Q: What does ωB97M-V//ωB97X-D3(BJ) give for gas-phase fragmentation of the RuO2Br⁻ anion to Br⁻ and neutral RuO2 (remark: not checked against measurements)?
A: The dissociation energy at 0 K is 2.74 eV.

Q: What does DD-PBE0 on HSE06 geometries give for the complex formed by a native carbon interstitial and hydrogen at an interstitial site in carbon (Fd-3m) (charge 0, spin 1/2, about Cs symmetry, nucleus: C with 4 C at 1.42 to 1.61 Å, 1.42 Å from the atom with the most spin)?
A: The isotropic ¹³C hyperfine coupling a is -24.4 MHz, the axial ¹³C hyperfine coupling b (A∥ = a + 2b) is -1.44 MHz and the net spin on the atom (in its Voronoi cell) is -0.001 electrons.

Task: estimate the r2SCAN+rVV10 result for an O atom (bonded to H and C) of intact adsorbed HCOOH on adsorbate-free Cu (111) facet (surface concentration Γ = 1.14 nm⁻²).
Answer: bond length O-H 1.00 Å, bond length O-C 1.31 Å and height above the adsorbate-free surface's top heavy atom 3.0 Å

Task: estimate the r2SCAN+rVV10 result for the band of the Si-O stretch of O bonded to Al and Si (mixed with the Al-O stretch of O bonded to Al and Si; one mode per cell) at the reacting site after the step O-H* + SiMe3(NMe2) → O-SiMe3* + HNMe2 on OH-terminated amorphous Al2O3 (7.2 OH nm⁻²) (1.1 nm² per periodic cell) (remark: not checked against measurements; one small patch, and a learned potential made the glass; the product may have lower forms).
Answer: infrared intensity (per cell, field normal to the surface) 160 km/mol

Q: What does r2SCAN give for chlorine substituting for oxygen in amorphous indium gallium oxide with In:Ga = 1:2 (O site, d(Ga–O) = 1.84, 1.88 Å and d(In–O) = 2.17 Å in the defect-free cell) (remark: a learned potential made the glass; not checked against measurements; one site in one model; in a larger cell the conduction band may take its electrons; includes a lasting rearrangement of the glass)?
A: The transition level below conduction band (+1/-1) is -0.92 eV.

Task: estimate the HSE06-D3//r2SCAN+rVV10 result for CO adsorbed on fluorinated monoclinic HfO2(001) with 7.6 bridging F per nm² (adsorbed as the whole molecule, 0.95 per square nanometre) (remark: not checked against measurements; one of several forms of this termination; the surface is metastable, as it has a lower form).
Answer: adsorption energy (negative if bound) -0.58 eV

Task: estimate the ωB97M-V without VV10//ωB97X-D3(BJ) result for gaseous BMe2F (name: fluorodimethylborane) (remark: not checked against measurements).
Answer: mean static electronic polarizability 6.05 Å³

Q: What does r2SCAN+rVV10 give for one Xe atom in SiO2 glass with six Si atoms per OH group (represented by Si36O75H6) (deepest energy well in a single cell, centered 2.97 Å from the closest atom of the undisturbed matrix, with a closest contact of 3.22 Å between Xe and O) (remark: not checked against measurements; the glass is a bond-switching model)?
A: The solution energy (from the free gas, negative if bound) is -0.12 eV and the zero-point correction to the solution energy is 0.01 eV.